First-principles data

crystal	space group	system	theory	result
Cs2KRbMg2Cd2Sb4	Fmm2	uniaxial [100] strain of +2.4%, laterally clamped	HSE06	conduction-band effective mass 0.18 m_0
Mg4PdCu2 intermetallic	R-3m	-	HSE06	second-order elastic constant C33 95.21 GPa; second-order elastic constant C44 33.24 GPa; VRH Poisson's ratio 0.288; longitudinal sound velocity v_l (polycrystalline) 4.718 km s⁻¹; v_t (polycrystal) 2.572 km s⁻¹; Debye temperature from elastic constants 328.1 K